## wurtzite GaN with Lu on 8.33% of the cation sites, (0001) film at -1% biaxial strain, one quasi-random Ga44Lu4N48 cell
r²SCAN results
remark: not checked against measurements
c-axis longitudinal acoustic velocity with piezoelectric stiffening: 7.43 km s⁻¹

## bare amorphous InGaZnO4, surface Ga atom (bonded to 4 O; 1.2 Å below the surface's top heavy atom; one of 4 alike)
HSE06 ΔSCF on r²SCAN+rVV10 geometries results
remark: its lab check passed, but had no case like this; one small patch, and a learned potential made the glass; its calibration, in a metal, may not carry over
Ga 2p3/2 ionization potential (IP, relative to vacuum, aligned to one experimental line): 1123.30 eV

## hexagonal La2O3, vacancy on the lanthanum sublattice, charge state -2, total spin 1/2, point group approx. Cs
HSE06 results
remark: this charge is never the stable one; the state is in doubt
total lanthanum spin population: -0.01 electrons
total oxygen spin population: 1.02 electrons

## Al solute at the Σ13 (510)/[001] symmetrical tilt grain boundary of bcc Mo, 0.76 nm² per solute atom
GGA-PBEsol results
remark: the same calculation in r2SCAN missed its lab check
segregation energy at the preferred site with respect to the substitutional position in bulk Mo (negative = exothermic): -0.25 eV